DFT results

Within DFT-PBEsol, the (001) surface of TaV2Si6 in C222 (19.2 Å film) is found to have an electron work function of 4.36 eV. Within DFT (LDA), a (001) film of HfTaSi (about 7 Å thick (on the ordered crystal's own axes), with Ti for the outermost Hf) is found to have an electron work function of 4.14 eV. Within DFT-r2SCAN, the (100) surface plane of NiSrGe3 in I4mm (6.5 Å thick film) is found to have an electron work function of 3.88 eV. The (10-11) surface plane of WTa2 in P-3m1 (9.2 Å thick film) was studied in r2SCAN+SOC, where its electron work function equals 3.43 eV. Within DFT-r2SCAN, the (10-10) surface plane of Al2Fe3Ge in P63/mmc (12.6 Å thick film) is found to have an electron work function of 4.45 eV. The (110) surface plane of InFeTi2 in P4/mmm (8.2 Å thick film) was studied in DFT (LDA), where its electron work function equals 4.57 eV. Within DFT-HSE06, the (110) surface plane of Al4Ir5W in P4/mmm (6.2 Å thick film) is found to have an electron work function of 4.95 eV. The (100) surface plane of Au2YbSi2 in I4/mmm (6.4 Å thick film) was studied in DFT-r2SCAN, where its electron work function equals 4.38 eV.